Computed values

We ran r2SCAN on 3R-AgRhO₂ and found that its bulk modulus is 164 GPa.

When Sr₂Cl₃ [P4₂/mcm, No. 132] (no spin) is calculated with r2SCAN, the volume is 33 Å³/atom.

We ran r²SCAN+rVV10 on CsMnFeTe₃ [C2/m, No. 12] and found that its formation energy is -0.6 eV/atom.

When CeCdF6 [Pmn21] is calculated with r2SCAN, the net magnetic moment is 0.0 μB/atom.

When SrCu₂O₃ [Cmmm, No. 65] is calculated with r2SCAN, the formation energy is -1.5 eV/atom.

When Hg₂Ru₂O₇ [Fd-3m, No. 227] is calculated with r2SCAN, the density is 8.89 g/cm³, the energy above competing phases is -59 meV/atom and the cohesive energy is 3.90 eV/atom.

When NaMnP [P4/nmm] is calculated with r2SCAN, the volume is 19 Å³/atom.

When GdZrN₂ [R-3m, No. 166] is calculated with PBE, the volume is 14 Å³/atom.